DFT results

We ran r2SCAN on HSE06 geometries on Mn on Hf's site in HfZrO4 [Pc] (polar orthorhombic phase, Hf and Zr in alternate (001) planes, charge -2, spin 5/2, about C1 symmetry) and found that its spin population summed over all Hf atoms is 0.02 electrons, its spin population summed over all Mn atoms is 4.62 electrons, its spin population summed over all O atoms is 0.32 electrons and its spin population summed over all Zr atoms is 0.04 electrons.

We ran PBEsol on HSE06 geometries on La on Hf's site next to Si on Hf's site in HfO2 [Pca21] (charge 0, spin 1/2, about C1 symmetry) (remark: a lower, rearranged state exists; the electron may be partly the host's own) and found that its spin population summed over all Hf atoms is -0.01 electrons, its spin population summed over all La atoms is 0.01 electrons, its spin population summed over all O atoms is 1.00 electrons and its spin population summed over all Si atoms is 0.00 electrons.

When Ti replacing Hf in hafnon (HfSiO₄) (q = +1, S = 1/2, approximately C1 symmetry) is calculated with DD-PBE0 on HSE06 geometries, the spin population summed over all Hf atoms is -0.01 electrons, the spin population summed over all O atoms is 1.03 electrons, the spin population summed over all Si atoms is -0.01 electrons and the spin population summed over all Ti atoms is -0.01 electrons.

When a pair made of a N vacancy and Hf replacing Si in beta-Si₃N₄ [P6₃/m] (0 charge state, spin-1/2, at the N site with 3 Si neighbors at an average distance of 1.73 Å, near-Cs symmetry) is calculated with r2SCAN on HSE06 geometries, the spin population summed over all Hf atoms is 0.27 electrons, the spin population summed over all N atoms is 0.29 electrons and the spin population summed over all Si atoms is 0.45 electrons.